| Formula | Space group | System | Functional | Remark | Result |
|---|---|---|---|---|---|
| interstitial F in the subsurface region of the Ni-terminated δ-Ni2Si (100) surface | - | with b < a < c, 5.7 F/nm² adsorbed layer (3 per cell), its most weakly bound atom at the lowest-energy site 2.15–4.3 Å deep, the rest of the layer staying on the surface | rev-vdW-DF2 | metastable, as a structure with a displaced host atom lies over 1 eV lower | greatest distance moved by a host atom under the combined influence of the cell's F atoms 1.16 Å; energy needed to deform the host lattice to accommodate all F atoms in the cell 2.66 eV |
| reaction Ir(CH2CHCH2)(CO)3(g) + 17/4 O2(g) → Ir(s) + 3 CO2(g) + 3 CO(g) + 5/2 H2O(g) | - | - | rev-vdW-DF2 | this method missed its lab check, putting depositions too far uphill | reaction energy without zero-point or thermal corrections -16.11 eV; free energy change of the reaction at 200 °C, 1 bar of each gas -18.16 eV; free energy change of the reaction at 300 °C, 1 bar of each gas -18.57 eV; free energy change of the reaction at 400 °C, 1 bar of each gas -18.99 eV |
| TiI4* dissociation into TiI3* and I* on Al-terminated Al3Ti(110) with 17.1 preadsorbed H atoms per nm² | - | periodic surface cell of 1.4 square nanometres | r2SCAN+rVV10//rev-vdW-DF2 | the same calculation in rev-vdW-DF2 missed its lab check on clean surfaces' barriers; the search may have missed a lower arrangement of the layer | transition-state energy relative to the gas-phase reactant -1.41 eV; ΔEa,app (covered − clean), with gas-phase reference states 1.22 eV |
| rock salt AlN with Li on 16.7% of the cation sites and Ta on 16.7% of the cation sites | - | stress-free, one quasi-random Al32Li8Ta8N48 cell | r2SCAN+rVV10 | not checked against measurements | lattice parameter a 4.137 Å |
| a-Y2O3 | - | one N2 molecule, diffusion bottleneck in a single cell, its center 1.82 Å from the closest atom of the guest-free glass, closest contact d(N–O) = 2.18 Å | r2SCAN+rVV10 | not checked against measurements; a learned potential made the glass; bonds of the glass change; the gas is partly an ion, which semilocal DFT favours; a lower path may be missing | permeation activation energy EP (maximum along the most favorable pathway through the glass, measured from the free gas) 3.25 eV; diffusion barrier (highest point on the lowest-barrier path through the glass, relative to the lowest-energy site) 2.49 eV; zero-point contribution to the permeation barrier 0.07 eV |
| reaction Al(N(CH3)2)2(iPr-amd)* → Al(N(CH3)2)(iPr-amd)* + N(CH3)2* on Al/Cu-terminated η2-CuAl(001) (axes b < c < a) | - | iPr-amd: N,N'-diisopropylacetamidinate | r2SCAN+rVV10//rev-vdW-DF2 | the same calculation in rev-vdW-DF2 missed its lab check | transition-state energy relative to the adsorbed reactant 0.52 eV; transition-state energy relative to the gas-phase reactant -2.33 eV |
| α-cristobalite SiO2(101) slab bearing 4.9 single silanols (≡Si-OH) per square nanometer of surface | - | band of the bend of OH bonded to Si (mixed with the Si-O stretch of OH bonded to Si; the lower in wavenumber of 2 such; 2 modes per cell) at the reacting site after the step Hf-O-H* + AlMe3 → Hf-O-AlMe2* + CH4 (earlier: HfCl4 binds at O-H and loses Cl as HCl, then H2O replaces the grafted group's Cl with OH, releasing HCl (three times)), slab model with a cell area of 1.6 nm² | PBEsol | not checked against measurements; the product may have lower forms | IIR per cell (E ⊥ surface) 70 km/mol |
| amorphous HfO2 with 6.7 OH per nm² | - | band of the Hf-Cl stretch of Cl bonded to Hf (mixed with the antisymmetric Hf-O stretch of OH bonded to two Hf; Hf-O stretch of OH bonded to two Hf; 2 modes per cell) at the reacting site before the step O-H* + O-HfCl3* → (O)2HfCl2* + HCl (earlier: HfCl4 binds at O-H and loses Cl as HCl), 1.2 nm² cell | rev-vdW-DF2 | not checked against measurements; one small patch, and a learned potential made the glass; less sure, as it couples to atoms that were held | IIR per cell (E ⊥ surface) 11 km/mol |
| wurtzite beryllia | P6_3mc | B at the Be position (BBe), net spin moment: 0 μB for charge -1, 1 μB for charge -2 | HSE06 | it has rearranged away from the named sites; one charge is never the lowest (negative U) | ΔQ in the one-dimensional configuration coordinate diagram (-1/-2) 3.93 amu^½ Å; largest atomic displacement between the -1 and -2 charge states 0.60 Å |
| bare β-Ga2O3(010) | - | C atom (in CHO2; bonded to H and 2 O) of reacted HCOOH (split into CHO2 (on Ga) and H (on O)), coverage 0.73 per nm² | PBEsol ΔSCF on r2SCAN+rVV10 geometries | its lab check passed, but had no case like this; the surface is metastable, as it has a lower form; other products may be lower; less sure, as electrons probably drifted into a level that the hole pulls down | C 1s binding energy (referenced to the vacuum level of the adsorbate-free surface, calibrated to one measured line) 294.84 eV |
| a shorted capacitor of polar (Pca21) Hf0.5Zr0.5O2 (001) between Mo(110) electrodes | - | 8 cation planes thick, ordered alloy, bcc Mo strained to fit the film, abrupt single-domain model, polarization counted from cubic fluorite, with Zr in place of all the outermost cations at its top interface, polarized away from the top interface | r2SCAN+rVV10 | not checked against measurements | change in electron barrier height at the top interface relative to the stoichiometric interface 0.24 eV |
| zinc-blende InP | F-43m | Cd on In's site, charge -1, atom: In with 4 P at 2.53 to 2.57 Å, 4.2 Å from the defect | PBEsol ΔSCF on r2SCAN geometries | such values missed their lab check, which had only other elements; one k-point can split like atoms by about 0.3 eV | ΔBE(In 3d) vs. defect-free bulk -0.28 eV |
| XeF2 on clean β-Si3N4(0001) | - | coverage 0.67 per nm², reacted: split into Xe (on Si) and 2 × F (on Si), 2 Xe-F bonds opened | rev-vdW-DF2//r2SCAN+rVV10 | not checked against measurements; the surface is metastable, as it has a lower form | adsorption energy of the reacted state relative to the gas-phase molecule (negative if exothermic) -7.17 eV |
| interstitial Cl in amorphous In-Ga oxide (In:Ga = 1:2) | - | charge -1, as a chloride ion, with Cl bonded to Ga at 2.62 Å, In at 2.81 Å, In at 2.83 Å | r2SCAN | a learned potential made the glass | wavenumber of the highest harmonic normal mode of the defect in a frozen host 228 1/cm; q_Bader of that Cl -0.72 e |
| zinc-blende gallium(III) arsenide | - | complex of Sn at the Ga position and O at the As position (SnGa–OAs), charge +1, spin 1/2, about C3v symmetry, nucleus: Sn with 3 As at 2.61 Å and 1 O at 2.97 Å, part of the defect and with the most spin | HSE06 | this charge is never the stable one; the isotropic part lacks core polarization | ¹¹⁹Sn isotropic hyperfine parameter -4758 MHz; anisotropic ¹¹⁹Sn hyperfine coupling constant b (A∥ = a + 2b) -329 MHz |
| the aqueous cleavage of the Sc-O bond of Sc(OH)2(H2O)-OSc(OH)2(H2O) (a cluster model of Sc2O3) by acid hydrolysis with H3O⁺ | - | 3 further explicit waters, etchant at 1 mol/L, hydrolysis | ωB97M-V/C-PCM//B3LYP-D4 | this method missed its lab check; includes the metal's uptake of water; the metal may hold too few waters; forms with a further bridge, which can be much lower, were left out | free energy of the pre-reaction complex with respect to the isolated reactants at 25 °C -160.4 kJ/mol; ΔG‡ (Sc–O cleavage, 25 °C, vs. separated reactants) -111.5 kJ/mol; Gibbs free energy of the product complex relative to the separated reactants at 25 °C -127.0 kJ/mol |
| zinc-blende SiGe | F-43m | Mn on Si's site, an ordered alloy, charge +1, spin 1, about Td symmetry, nucleus: Si with 4 Ge at 2.40 Å, 6.79 Å from the atom with the most spin, mean of 12 alike | DD-PBE0 on HSE06 geometries | may be spin-contaminated; the isotropic part lacks core polarization | isotropic ²⁹Si hyperfine parameter A_iso -0.28 MHz; silicon-29 dipolar hyperfine coupling constant (A∥ − A_iso)/2 0.21 MHz |
| amorphous ternary oxide containing indium and gallium in a mole ratio of 1 to 5 | - | Ga atom (bonded to 5 O; 3.04 Å from the defect) at interstitial H (charge +1; as a hydroxyl; nearest metals Ga at 2.4 Å, Ga at 2.5 Å, Ga at 2.6 Å, Ga at 3.0 Å and Ga at 3.4 Å) | HSE06 on r2SCAN geometries | such values missed their lab check; a learned potential made the glass | ⁷¹Ga C_Q 16.2 MHz |
| ZrO2(-111) (monoclinic, clean surface) | - | surface Zr atom (bonded to 6 O, and to Se of the adsorbate; 0.8 Å below the adsorbate-free surface's top heavy atom; one of 2 alike) beside reacted H2Se (split into HSe (on Zr) and H (on O)), adsorbed at an areal density of 0.75/nm² | HSE06 ΔSCF on r2SCAN+rVV10 geometries | its lab check passed, but had no case like this; its calibration, in a metal, may not carry over; other products may be lower; less sure for a transition metal in a compound | Zr 3d5/2 binding energy (referenced to the vacuum level of the adsorbate-free surface, calibrated to one measured line) 186.51 eV |
| α-PbO2-type TiO2 with 4 V for Ti and 1 Ti vacancy in 16 formula units | - | most stable configuration found, fully relaxed cell | HSE06 on r2SCAN+rVV10 geometries | the same calculation in r2SCAN+rVV10 missed its lab check; these methods wrongly put other TiO2 phases below rutile; the α-PbO2-type cell's phonons weren't tested | energy difference ΔE relative to the rutile structure -2.7 meV per formula unit |
| ordered AlSb0.125As0.875 | F-43m | Cu at the Al position (CuAl), ordered alloy, 16e Wyckoff site, mixed As3Sb1 coordination shell, average bond length 2.49 Å | HSE06 | this charge state isn't settled | closest copper–arsenic distance, charge state -2 2.38 Å; off-centre displacement of the Cu atom at charge -2 0.12 Å |
| oxygen vacancy with 2 incorporated fluorine atoms near the interface of amorphous Al2O3 on amorphous SiO2 | - | 1.7 Å from interface 1 on the amorphous SiO2 side | r2SCAN | one site in one model; shallow levels aren't counted; includes a wider rearrangement of the stack | thermodynamically stable charge state with EF at the valence band maximum of amorphous Al2O3 1 e; q at EF = E_CBM of amorphous Al2O3 0.00 e |
| amorphous ternary oxide containing gallium and zinc in a mole ratio of 1 to 2 | - | Zn atom (bonded to 5 O; to 4 O without the defect; 2.37 Å from the defect) at interstitial H (charge +1; as a hydroxyl; nearest metals Zn at 2.4 Å, Zn at 2.4 Å, Zn at 2.4 Å, Ga at 2.6 Å and Zn at 2.8 Å) | r2SCAN | not checked against measurements; a learned potential made the glass; includes a lasting rearrangement of the glass; without the cell's charged background, about 0.2 eV higher per unit of positive charge; with the core hole its sign may differ | Zn 1s binding energy shift without final-state effects, relative to the Zn average in the defect-free film -0.93 eV; defect-induced initial-state shift in the Zn 1s binding energy of the same atom -0.15 eV |
| clean (10-10)-oriented AlN surface | - | surface Al atom (bonded to 3 N, and to O of the adsorbate; level with the adsorbate-free surface's top heavy atom; Al-N 1.87 to 1.90 Å, Al-adsorbate O 1.88 Å; one of 3 alike) beside intact adsorbed Mo(CO)6, adsorbed at an areal density of 1.08/nm² | HSE06 ΔSCF on r2SCAN+rVV10 geometries | its lab check passed, but had no case like this; a bond of the surface opens | Al 2p3/2 chemical shift referenced to the substrate's own Al 2p3/2 line 1.38 eV |